DFT results

a (110)-oriented Zr5Ge4 surface [P41212, no. 92] (terminated by Zr5Ge4 over 2 Ge) was studied in DFT (r2SCAN), where its surface formation energy equals 1.65 J/m^2.